| Crystal | Symmetry | Case | Functional | Remark | Result | measured |
|---|---|---|---|---|---|---|
| NaK4H5 | R-3m | - | r2SCAN | - | average volume per atom 20.8 Å3/atom | - |
| CuCo2Si2 | P4/mbm | - | r2SCAN | - | real part of the dielectric function at 633 nm 5.9; imaginary part of the dielectric function at 633 nm 17 | - |
| KMnF3 | I4/mcm | - | r2SCAN+U | - | energy above the convex hull 0.0 meV/atom; density 3.42 g/cc | KMnF3 (perovskite, Pm-3m): density = 3.42 g/cm³ |
| CdRuGd4 | F-43m | 99Ru Mössbauer effect | r2SCAN | - | Ru isomer shift δ (vs. Ru metal) 0.28 mm/s; nuclear quadrupole coupling constant of ruthenium 0.48 mm/s; zz component of the Ru electric-field-gradient tensor in its principal axis system 6.21 ×10²¹ V/m²; Ru quadrupolar asymmetry parameter η_Q 0.00 | - |
| TiGa5Y3O14 | P321 | - | HSE06 | - | calculated electronic band gap 4.96 eV | - |
| IrAgKF6 | P312 | - | HSE06 | - | calculated electronic band gap 2.02 eV | - |
| Pd12Ni3Fe | P4/mmm | - | r2SCAN | - | average volume per atom 14.1 Å3/atom | - |
| YbSeO3F | P-1 | - | r2SCAN | - | electron DOS effective mass 12 m₀; 300 K effective density of conduction-band states N_C 1.1e+21 cm⁻³; E(next same-spin CB) − E(lowest CB) 3.91 eV; hole effective mass m_p* 2.5 m₀; m_h* (DOS) 3.8 m₀; hole effective density of states (Nv) at 300 K 1.8e+20 cm⁻³ | - |
| Mn2HoGe2 | I4/mmm | - | r2SCAN | - | shortest Ge–Ge bond length 2.50 angstrom; closest Mn–Ge contact distance 2.50 angstrom; closest Ho–Ge contact distance 3.13 angstrom | - |
| IrRhV | Cmcm | - | r2SCAN | metallic, and in good metals electrons carry most of the heat | bulk/shear modulus ratio 2.21; longitudinal wave velocity 5.80 km s⁻¹; transverse speed of sound 3.08 km s⁻¹; mean sound velocity v_m 3.44 km s⁻¹; Debye temperature 429 K; minimum lattice thermal conductivity κ_min 1.2 W/m-K | - |
| TiNb5Sb2 | P-4m2 | - | r2SCAN | - | average Bader volume of Ti 11.6 Å3; average Bader volume of Nb 17.3 Å3; average Bader volume of Sb 23.9 Å3 | - |
| NaCu3Ru4O12 | Im-3 | - | r2SCAN+U | - | zz component of the Na electric-field-gradient tensor in its principal axis system 0.00 ×10²¹ V/m²; zz component of the Cu electric-field-gradient tensor in its principal axis system -8.39 ×10²¹ V/m²; Cu quadrupolar asymmetry parameter η_Q 0.17; magnitude of e²qQ/h at the Cu site 44.7 MHz; highest Cu NQR frequency 22.4 MHz; zz component of the Ru electric-field-gradient tensor in its principal axis system -0.91 ×10²¹ V/m² | - |
| V3CrGaSe8 | R3m | - | r2SCAN | - | electron DOS effective mass 0.21 m₀; 300 K effective density of conduction-band states N_C 2.3e+18 cm⁻³; E(next same-spin CB) − E(lowest CB) 0.80 eV; energy separation to the opposite-spin conduction band minimum 0.11 eV; hole effective mass m_p* 2.4 m₀; m_h* (DOS) 4.3 m₀ | - |
| BaLiSbSe3 | Pbam | - | HSE06 | - | calculated minimum direct band gap 2.23 eV; calculated band gap with SOC 2.11 eV; calculated SOC-corrected minimum direct gap 2.11 eV | - |
| Zr4LiS8 | F-43m | - | r2SCAN | - | ΔE_f -1.81 eV/atom | - |
| MoPbBr6 | C2/m | - | r2SCAN+U+rVV10 | - | magnetization M 0.00 μ_B/atom | - |
| Sn2CrRbCl8 | P-1 | - | HSE06 | - | calculated electronic band gap 2.90 eV | - |
| Pb5Te4Se | I4/mmm | - | r2SCAN+rVV10 shifted to the HSE06 gap | - | calculated absorption threshold measured from the band-gap energy 0.28 eV; lowest photon energy with direct absorption coefficient α_dir ≥ 10 μm⁻¹ 1.66 eV; direct optical absorption coefficient α at λ = 589 nm 58 per μm; ideal PCE at 0.5 μm absorber thickness (direct transitions only) 22.6 % | - |
| CaB3O4(OH)3·H2O | P2_1 | - | r2SCAN | - | ΔE_f -2.07 eV/atom | - |
| Ga2AgMg | P4/mmm | - | r2SCAN | - | incompressibility 70 GPa | - |
| Ga4AuRhY2 | Amm2 | - | r2SCAN | - | zz component of the Rh electric-field-gradient tensor in its principal axis system 4.48 ×10²¹ V/m²; Rh quadrupolar asymmetry parameter η_Q 0.79 | - |
| Tl3Ho | Pm-3m | - | r2SCAN | - | average Bader charge of Ho 1.48 e; average Bader charge of Tl -0.49 e | - |
| VSe2O6 | P2_1/c | - | r2SCAN+U | - | closest Se–O contact distance 1.70 angstrom; closest V–O contact distance 1.91 angstrom | - |
| Pd3HgH | Pm-3m | - | r2SCAN | - | zz component of the Pd electric-field-gradient tensor in its principal axis system -2.31 ×10²¹ V/m²; Pd quadrupolar asymmetry parameter η_Q 0.00; magnitude of e²qQ/h at the Pd site 36.8 MHz; highest Pd NQR frequency 11.0 MHz; zz component of the Hg electric-field-gradient tensor in its principal axis system 0.00 ×10²¹ V/m²; zz component of the H electric-field-gradient tensor in its principal axis system 0.00 ×10²¹ V/m² | - |